DFT results

Ba3Lu2Mg2Zn3O11 (F-43m), temperature: 300 by r²SCAN -> lattice thermal conductivity along the most conductive direction at room temperature (r2SCAN) 2.03 W m⁻¹ K⁻¹, directionally averaged lattice thermal conductivity κl at room temperature for a monoisotopic composition (Peierls–Boltzmann equation, r2SCAN) 2.04 W m⁻¹ K⁻¹, Γ_4ph/Γ_total of heat-carrying phonons at room temperature (r2SCAN, BTE) 6.3 %, Λ50 at room temperature (phonon BTE, r2SCAN) 54.3 nm, κL along a at room temperature (BTE, r2SCAN) 2.03 W m⁻¹ K⁻¹, lattice thermal conductivity along the b axis at room temperature (BTE, r2SCAN) 2.03 W m⁻¹ K⁻¹